When CuMgRbSe₂ (space group No. 67) is calculated with LDA (remark: doubtful), the hole effective mass (harmonic mean over directions) is 1.200 m0.
We ran AM05 on anti-ReO3 Cu₃N (+3% uniaxial strain along [111]) and found that its E(ε) − E(0) is 2.036 meV/atom and its stress along the uniaxial loading direction (positive for tension) is 1.712 GPa.